Calculated properties

Crystal  Symmetry  Functional  Remark  Maximum on-site magnetic moment [μ_B]  μ_0M_s [T]  Lowest energy among non-FM spin configurations, referenced to FM [meV per magnetic atom]
KCrNbF6  I-4m2  r2SCAN+U  the magnetic order is undecided  3.14  0.16  -22